First-principles data

Hf (0001) on top of BeO (10−10) (wurtzite structure) was studied in r2SCAN+rVV10 with HSE06 band edges, where its electron barrier equals 4.62 eV. orthorhombic SrNbO3 (100) on an orthorhombic Nb3B4 (001) substrate was studied in r2SCAN+rVV10, where its work of separation equals 3.08 J/m², its shortest distance across equals 2.07 Å and its contact potential equals -1.76 eV.